First-principles data

With vdW-DF-cx, we obtain for W4TaSi7 [Amm2] (at 4 GPa) a calculated band gap of 0.0 eV.
Calculations on Ga2AlP3 [#9] with PBE+D3 (remark: doubtful: it includes the strain energy of another functional's geometry) yield a formation energy of -0.5 eV/atom.
Calculations on InGaSeTe [#187] (under an applied pressure of 4 GPa) with MACE-MPA-0+D3(BJ) (machine-learned potential) yield a lowest optical phonon at the zone centre (negative if imaginary) of 18.87 cm⁻¹.
With SCAN, we obtain for NbCo3 [#221] (using the NbRu3 cell parameters) a net magnetic moment of 0.5 μB/atom. In experiments on unstrained NbCo3 (C15, Fd-3m), the saturation moment per atom is 0.128 μB.
With PET-OMAD-S (machine-learned potential), we obtain for Ga3SbBi2 [#156] a shear modulus (Hill average) of 19.20 GPa, a Young's modulus (Hill average) of 50.09 GPa, an elastic constant C11 of 72.16 GPa, an elastic constant C12 of 30.10 GPa, an elastic constant C13 of 25.08 GPa and an elastic constant C33 of 79.17 GPa.
With GW (G0W0 from PBE), we obtain for AlBNP [#156] a calculated band gap of 2.1 eV.
With HSE03, we obtain for AuCrTe2 [#164] a largest spin moment on one atom of 3.658 μB.
With GGA-PBEsol, we obtain for SrSn2Si2 [#164] (+1.5% axial strain in the [0001] direction) (remark: doubtful) a density of states within about 0.2 eV of the Fermi level of 0.274 states/eV per atom.
With GGA-PBE, we obtain for S [#152] (remark: doubtful: it relaxed to a cell whose proportions differ from the given one's by over 8%) an elastic constant C33 of 106.1 GPa, an elastic constant C44 of 5.15 GPa, a Poisson's ratio (Hill average) of 0.252, a longitudinal speed of sound in a polycrystal of 3.159 km/s, a transverse speed of sound in a polycrystal of 1.819 km/s and an elastic Debye temperature of 197.4 K. When S (amorphous, glassy) is measured, the Poisson's ratio is 0.379 (273 K). When S (α, orthorhombic, Fddd) is measured, the Debye temperature is 527 K (298 K).
With PET-OMAD-S+D3(BJ) (machine-learned potential), we obtain for Ba2STe [R-3m] (+0.75% biaxial strain in the (0001) plane) an energy relative to the unstrained cell of 0.656 meV/atom and a mean in-plane stress, positive in tension of 0.397 GPa.
With GGA-PBEsol, we obtain for Bi2PbHfO6 [#25] a volume of 17 Å³/atom.
With GGA-PBE, we obtain for Se [#12] (remark: doubtful) a lattice constant c of 5.177 Å.
Calculations on a sheet of GeSb2Te4 with SCAN yield a calculated band gap of 0.4 eV.
Calculations on NbW2Mo3 [#12] (-1.6% isotropic strain within the (010) plane) with r2SCAN meta-GGA yield a density of states within about 0.2 eV of the Fermi level of 0.436 states/eV per atom, an energy relative to the unstrained cell of 12.74 meV/atom and a mean in-plane stress, positive in tension of -8.093 GPa.
With revPBE, we obtain for an isolated sheet of WS2 a lowest optical phonon at the zone centre (negative if imaginary) of 281.9 cm⁻¹.
With GGA-PBEsol, we obtain for Zn2Sn2GeO8 [#12] a volume of 12 Å³/atom.
With GGA-PBEsol, we obtain for HfZrC2 [Imma] a density of 9.771 g/cm³, a mean distance to the nearest neighbour of 2.314 Å, a lattice constant a of 6.561 Å, a lattice constant b of 9.278 Å and a lattice constant c of 6.560 Å.
With GGA-PBE, we obtain for In3AsSb2 [#119] (+2.25% isotropic strain within the (001) plane) a lowest optical phonon at the zone centre (negative if imaginary) of 40.20 cm⁻¹.
Calculations on PtPdSe2S2 [#14] with GGA-PBEsol yield a volume of 21 Å³/atom.
Calculations on a sheet of SnSe2 with GGA-PBEsol yield an electron affinity of 5.2 eV.
Calculations on AgAuCu2Sn4 [#156] (using the CoAuCu2Sn4 cell parameters) with DFT-LDA yield a density of states within about 0.2 eV of the Fermi level of 0.344 states/eV per atom.
With PET-OMat-S (machine-learned potential), we obtain for Na3Ag2Cl5 [C2/m] (+0.75% uniaxial strain along [001]) a volume of 23 Å³/atom.
Calculations on Fe6SnGeC2 [P4/mmm] with GGA-PBE yield a density of states within about 0.2 eV of the Fermi level of 0.799 states/eV per atom.
Calculations on Ni4SiGeO8 [F-43m] (-3% biaxial strain in the (001) plane) with DFT-LDA yield a net magnetic moment of 0.6 μB/atom.
Calculations on InGa5As6 [#156] (uniaxial ε_[0001] = -3%, ε⊥ = 0) with PBEsol0 yield a calculated band gap of 1.5 eV.
Calculations on an isolated sheet of CdSb2SnS6 with optB88-vdW yield a formation energy of -0.2 eV/atom.
With r2SCANh, we obtain for CuZn2GaS4 [I-42m] (+1.5% uniaxial strain along [001]) a calculated band gap of 2.5 eV.
Calculations on ZrMoTi2O8 [#21] with LAK yield a density of states within about 0.4 eV of the Fermi level of 0.274 states/eV per atom, a spin polarisation near the Fermi level of 91.38 % and a largest spin moment on one atom of 1.554 μB.
With PET-OMat-S (machine-learned potential), we obtain for CoNiPI [#156] an elastic constant C11 of 88.55 GPa, an elastic constant C12 of 45.68 GPa, an elastic constant C13 of 16.66 GPa, an elastic constant C33 of 25.34 GPa and an elastic constant C44 of -1.85 GPa.
Calculations on 3R-MoSSe (+2% axial strain in the [11-20] direction) with SCAN yield a calculated smallest direct gap of 1.663 eV.
With PET-OMAD-S (machine-learned potential), we obtain for NbTi3Si4 [Pmmm] a shear modulus (Hill average) of 52.00 GPa and a Young's modulus (Hill average) of 138.8 GPa.
Calculations on an isolated sheet of HfTi2Se6 (+2.4% in-plane uniaxial strain perpendicular to the shortest lattice vector) with HSEsol (remark: doubtful: the step to a band edge, which was taken from another method's bands, may not hold here) yield a calculated smallest direct gap of 0.685 eV.